We ran PBEsol on Ag2In4Ni2Bi3Sb [C2] and found that its E_f is 0.0 eV per atom. When SnHg3ZnTe5 (tin mercury zinc telluride) [R3m] is calculated with SOGGA11, the E_f is -0.2 eV per atom. When Ag4CuAu3P4 (silver copper gold phosphide) [I-42m] is calculated with MS-B86bl (remark: doubtful: it includes the strain energy of another functional's geometry), the E_f is 0.2 eV per atom. When Zr6AgGa [Pm-3] is calculated with TM, the E_f is -0.2 eV per atom. We ran BEEF-vdW on Hf4InPtN2 (hafnium indium platinum nitride) [P-6m2] and found that its E_f is -1.1 eV per atom. We ran MACE-MPA-0 (machine-learned potential) on Cu4AgIn [Cmmm] and found that its E_f is 0.0 eV per atom. When SrBaAsCl [R3m] is calculated with r²SCAN, the E_f is -2.0 eV per atom. When TaRuPt4 [F-43m] is calculated with LDA (remark: doubtful: it includes the strain energy of another functional's geometry), the E_f is 0.0 eV per atom. We ran SevenNet-0 (machine-learned potential) on Hf2CN [P4/nmm] and found that its E_f is -1.4 eV per atom. We ran r²SCAN on WS3 (tungsten sulfide) [P4/nmm] and found that its E_f is -0.2 eV per atom. We ran LDA on RbAgSb2S4 [C2] (remark: doubtful: it includes the strain energy of another functional's geometry) and found that its E_f is -0.4 eV per atom. When Sr2ScNbO6 (strontium scandium niobium oxide) [C2/m] is calculated with vdW-DF-cx (remark: doubtful: it includes the strain energy of another functional's geometry), the E_f is -3.5 eV per atom. We ran r2SCAN+SOC on AgAuCuNbTe4 [P222] (remark: doubtful: it includes the strain energy of another functional's geometry) and found that its E_f is -0.3 eV per atom. We ran SCAN+rVV10 on ordered Ga1.5Al0.5AsBi [Pmm2] and found that its E_f is -0.1 eV per atom. When Sn3TeSe8 [R-3m] is calculated with r2SCAN+D3(BJ), the E_f is -0.3 eV per atom. Experiment gives LiIO3 (P63) a formation enthalpy of -120.31 kcal/mol (298 K). We ran LDA on LiIO3 [Pmn21] (remark: doubtful: it includes the strain energy of another functional's geometry) and found that its E_f is -1.1 eV per atom. We ran AM05 on Cs2PbClBr5 [I4mm] and found that its E_f is -1.5 eV per atom. We ran PBEsol on intermetallic PdCu2Sn2 [P-6m2] and found that its E_f is -0.1 eV per atom. We ran r²SCAN on MnGaP2O8 [C2] and found that its E_f is -2.3 eV per atom. We ran PBEsol on K2CrH5 (potassium chromium hydride) [P4/mmm] (remark: not the ground state) and found that its E_f is -0.1 eV per atom. We ran PBEsol on Ba2CdSe2F2 [P-4m2] and found that its E_f is -2.4 eV per atom. We ran PET-OMat-S (machine-learned potential) on TaMoPtNi [Pmmm] and found that its E_f is -0.3 eV per atom. When CaIrPtO6 [P312] is calculated with SCAN+rVV10, the E_f is -1.4 eV per atom. When Co2NiSi3 (cobalt nickel silicide) [C2/m] is calculated with LDA (remark: doubtful: it includes the strain energy of another functional's geometry), the E_f is -0.4 eV per atom. When YTiNO2 [I212121] is calculated with MACE-MPA-0 (machine-learned potential), the E_f is -2.8 eV per atom. When NaBeAs (sodium beryllium arsenide) [P63/mmc] is calculated with LDA, the E_f is -0.4 eV per atom. We ran HSE06 on ordered K0.5Li2.5H2At [C222] and found that its E_f is -0.6 eV per atom. When ordered CaLaAl0.5Ga1.5Si2 [Cm] is calculated with r2SCAN+SOC (remark: doubtful: it includes the strain energy of another functional's geometry), the E_f is -0.6 eV per atom. We ran PET-MAD-S 1.6 (machine-learned potential) on InGa2Al [R-3m] and found that its E_f is 0.1 eV per atom. Measurements on CoSi (FeSi type, P213) find a formation enthalpy of -24 kcal/mol. When CoSi (cobalt silicide) [Immm] is calculated with RPA@r2SCAN (remark: doubtful: it includes the strain energy of another functional's geometry), the E_f is -0.3 eV per atom. When intermetallic Zr4RuPd [P4/mmm] is calculated with WC, the E_f is -0.5 eV per atom. We ran PET-OMAD-S (machine-learned potential) on intermetallic WPd2 [Immm] and found that its E_f is -0.1 eV per atom.